DFT results

* ruthenium thermal ALD on the Ru(0001) surface by alternating Ru(TMM)(CO)3 and N2O pulses, doses: 10 Pa for 2 s then 100 Pa for 10 s, with 5 s purges, tmm: trimethylenemethane: a mean-field microkinetic model on optB88-vdW//rev-vdW-DF2 (worse than guessing on published processes) (remark: this model missed its lab check; the model has no sink for the precursor's carbon, so any that stays limits growth; no growth of Ru, with solid C favoured; that may be false, as this functional puts deposition too far uphill) net Ru atom uptake per ALD cycle at 100 °C 0.00 atoms/nm², net Ru atom uptake per ALD cycle at 200 °C 0.011 atoms/nm²
* β-Ga2O3 in C2/m, Ca_Ga center, charge state -1, on the octahedral gallium site: r²SCAN Ca off-site displacement Δr 0.10 Å
* tetragonal PbTiO3 in P4mm, N on O's site, on the 2c site with 2 Ti neighbours at a mean 1.97 Å: r2SCAN with HSE06 band edges (remark: this method missed its lab check on levels) ZPL energy for electron capture by the 0 charge state 2.41 eV, dFC (electron capture, initial charge state 0) 0.96 eV, average phonon energy for electron capture in charge state 0 55 meV, lower limit on the Huang–Rhys factor for electron capture by a center of charge 0 17.5, classical electron capture barrier ΔEb (initial charge 0) 0.55 eV, full width at half maximum of the emission band at 300 K for electron capture at charge 0 0.61 eV
* gas-phase reaction Hf(NMe2)3(SMe) → Hf(NMe2)3 + SMe: PBE0-D3(BJ) (remark: not checked against measurements) bond dissociation enthalpy (BDE) at 298 K 382.6 kJ/mol, reaction entropy ΔSr (298 K, 1 bar) 161 J/(mol K)
* gaseous OsBr3, name: osmium tribromide: ωB97M-V//ωB97X-D3(BJ) GS spin multiplicity 4
* diamond cubic Si in Fd-3m, (V_Si–V_Si) defect complex, net spin moment: 0 μB for charge 0, 1 μB for charge -1: r²SCAN (remark: may be a broken-symmetry spin state; the spin is unsure; such energies were too low in their lab check) vertical emission energy for radiative electron capture at charge state 0 0.14 eV, vertical photoionization energy for electron emission from charge state -1 0.43 eV, Eem for hole capture at q = -1 (vertical, if radiative) 0.35 eV, vertical absorption energy for exciting a valence band electron to the defect at charge 0 0.64 eV
* anatase TiO2, Re_Ti center: DD-RSH-CAM (remark: spin-orbit coupling matters here, and is left out; less sure for a partly filled d or f shell) transition level ε(2+/3+) measured from the VBM 2.63 eV, transition level ε(2+/3+) measured down from the CBM 2.03 eV, transition level ε(+/2+) measured from the VBM 3.03 eV, transition level ε(+/2+) measured down from the CBM 1.63 eV, transition level ε(0/+) measured from the VBM 3.40 eV, transition level ε(0/+) measured down from the CBM 1.26 eV
* amorphous multicomponent oxide with In, Ga and Zn cations in a mole ratio of 1:3:6, O atom (bonded to 1 Ga and 2 Zn; 3.16 Å from the defect) at an O vacancy (charge 0; the missing O was bonded to 1 Ga and 3 Zn; nearest metals Zn at 2.1 Å, Zn at 2.1 Å, Zn at 2.5 Å, Ga at 2.6 Å and Ga at 3.1 Å): HSE06 on r2SCAN geometries (remark: such values missed their lab check; a learned potential made the glass) ¹⁷O quadrupolar coupling constant C_Q 5.99 MHz
* gaseous Sb(NH2), name: amidoantimony: ωB97X-D3(BJ) (remark: a ground state's spin is unsure) harmonic vibrational wavenumber (mode 1 of 6, in increasing order) 430 1/cm, harmonic vibrational wavenumber (mode 2 of 6, in increasing order) 633 1/cm, harmonic vibrational wavenumber (mode 3 of 6, in increasing order) 770 1/cm, harmonic vibrational wavenumber (mode 4 of 6, in increasing order) 1565 1/cm, harmonic vibrational wavenumber (mode 5 of 6, in increasing order) 3569 1/cm, harmonic vibrational wavenumber (mode 6 of 6, in increasing order) 3668 1/cm
* the reaction NH3* → NH2* + H* on Mo(110) precovered with 1.7 (CH3)3CN per nm², 1.75 nm² cell: r2SCAN+rVV10//rev-vdW-DF2 (remark: the same calculation in rev-vdW-DF2 missed its lab check on clean surfaces' barriers; the clean surface's cell may differ in width) change in apparent activation energy relative to the clean surface, both measured from the gas phase 0.02 eV
* the gas-phase dissociation SnMe3(OAc)⁺ → SnMe2(OAc)⁺ + CH3: ωB97M-V//ωB97X-D3(BJ) (remark: not checked against measurements) fragmentation energy at 0 K 0.48 eV
* Li–Y pair (neutral atoms, isolated), lowest-energy state found, with respect to the isolated atoms: scalar-relativistic CCSD(T) (remark: not checked against measurements) interaction energy at a separation of 0.8 Å 73.23 eV, interaction energy at a separation of 0.9 Å 49.22 eV, interaction energy at a separation of 1 Å 33.18 eV, interaction energy at a separation of 1.1 Å 22.34 eV, interaction energy at a separation of 1.2 Å 15.08 eV, interaction energy at a separation of 1.8 Å 1.883 eV
* the gas-phase silylation SiHCl3 + SiH4 → SiH3SiHCl2 + HCl: transition-state theory with Eckart tunneling on CCSD(T)//ωB97X-D3(BJ) (remark: not checked against measurements) log10 of the high-pressure-limit rate constant (cm³ molecule⁻¹ s⁻¹) at 100 °C -49.4, log10 of the high-pressure-limit rate constant (cm³ molecule⁻¹ s⁻¹) at 200 °C -41.6, log10 of the high-pressure-limit rate constant (cm³ molecule⁻¹ s⁻¹) at 300 °C -36.5, log10 of the high-pressure-limit rate constant (cm³ molecule⁻¹ s⁻¹) at 400 °C -32.8
* paired Y_Hf and V_O at the 180° DW on (010) in o-Hf0.5Zr0.5O2 (Pca2_1), with the tetragonal pattern reversed and the polar layers in register, which is locally Pbca, cations ordered in planes that alternate along c, charge +1, defect at (0, 0, 0) and (-0.25, -0.25, 0.25) of the non-polar parent's cell, 3-fold O site, one defect per 53 Å² of wall: r2SCAN+rVV10 (remark: the defect changes its form as the wall passes) minimum bond length at Y in the domain where the defect is lowest in energy 2.17 Å, Bader partial charge of the yttrium atom in its preferred domain 2.22 e
* elementary step Al(acac)(CH3CH(CH2)CH3)2* → Al(acac)(CH3CH(CH2)CH3)* + CH3CH(CH2)CH3* over CoAl(110) with mixed Al/Co termination, acac: acetylacetonate: r2SCAN+rVV10//rev-vdW-DF2 (remark: this method puts whole depositions too far uphill; the program warned about an electronic state; the slab's lower magnetic state isn't used) energy change of the surface reaction, each species adsorbed on its own -0.84 eV
* gas-phase reaction Si(OMe)3(StBu) → Si(OMe)3 + StBu: PBE0-D3(BJ) Si-S bond length to the leaving ligand in the reactant 2.113 Å, total Wiberg-Mayer bond order to the leaving ligand 0.94, relaxed force constant of the cleaved bond, before cleavage 251 N/m, atoms-in-molecules (AIM) charge on the leaving ligand in the reactant -0.69 e, electronic dissociation energy to frozen fragments 399 kJ/mol
* Al3Sc in Pm-3m, He diffusing interstitially, p(He) = 1 bar, dilute-solution approximation, compound formation neglected: r2SCAN+rVV10 + harmonic transition-state theory on rescaled r2SCAN geometries and vibrations (remark: not checked against measurements) log10 P (permeability in atoms/m/s, T = 100 °C) -38.8, log10 P (permeability in atoms/m/s, T = 400 °C) -14.1, log10 P (permeability in atoms/m/s, T = 800 °C) -2.7
* one Li atom on free-standing monolayer h-BN with a 21.8° tilt boundary of pentagons and heptagons, with B-B bonds, where it lands from above: r2SCAN+rVV10 Li Bader charge 0.88 e, m_Hirshfeld(Li) 0.15 Bohr magnetons, net magnetic moment (spin) 1 Bohr magnetons, r_min(Li–N) 2.11 Å, r_min(Li–B) 2.24 Å
* gas-phase reaction SiCl(CH3)3 + Si(OH)3(Si(OH)3) → Si(CH3)3(Si(OH)3) + SiCl(OH)3, second reactant: a molecular model of an oxygen vacancy, which is an Si-Si bond; surface modeled: silica: r2SCAN-D4//ωB97X-D3(BJ) (remark: not checked against measurements) ΔHr(T = 298 K) 7.8 kJ/mol
* gaseous W(NMe2), name: (dimethylamido)tungsten: B2GP-PLYP-D3(BJ)//ωB97X-D3(BJ) (remark: not checked against measurements; spin-contaminated) negative-ion vertical detachment energy 0.52 eV
* amorphous InGaZnO4 (cooled at 270 K/ps), O atom (bonded to 2 In, 1 Ga and 1 Zn; 3.06 Å from the defect) at an O vacancy holding one H (charge -1; as H on metal; the missing O was bonded to 2 In and 2 Ga; nearest metals Ga at 2.1 Å, In at 2.4 Å, Ga at 2.4 Å, In at 2.8 Å and In at 3.2 Å): r²SCAN (remark: such values missed their lab check; a learned potential made the glass; it may ionize in a larger cell; metals trap two of the electrons, and in HSE06 such forms are almost never as stable as charge +1; includes a lasting rearrangement of the glass) ¹⁷O quadrupolar coupling constant C_Q -1.73 MHz, ηQ 0.34
* amorphous In-Ga-Zn oxide (In:Ga:Zn = 1:1:4), O atom (bonded to 2 In, 1 Ga and 1 Zn; 3.07 Å from the defect) at interstitial H (charge -1; as a hydroxyl; nearest metals Ga at 2.5 Å, Zn at 2.7 Å, In at 2.8 Å, Ga at 3.4 Å and Zn at 3.6 Å): LAK on r2SCAN geometries (remark: such values missed their lab check; a learned potential made the glass; metals trap two of the electrons, and in HSE06 such forms are almost never as stable as charge +1; includes a lasting rearrangement of the glass; the sign means little, as η is near 1) ¹⁷O quadrupolar coupling constant C_Q 3.16 MHz
* the gas-phase dissociative electron attachment e⁻ + Hacnac → CH3C(O)CHC(CH3)NH⁻ + CH3, parent molecule: 4-methylamino-3-penten-2-one: PBE0-D3(BJ)//ωB97X-D3(BJ) (remark: not checked against measurements) thermochemical reaction threshold ΔE(0 K) 1.09 eV
* single Hf atom on freestanding 1H-MoSe2 monolayer with one Se vacancy in the top Se layer: r2SCAN+rVV10 (remark: not checked against measurements; from below, a trap on the path costs more to leave; the highest hop lies on one face, not in the crossing; assumes that the spin changes freely; leaving the opening costs more) top-to-bottom penetration barrier (Eb) from the as-landed adsorbed state 4.17 eV, permeation barrier through the sheet from the lower side, relative to the adsorption site where the atom lands 0.09 eV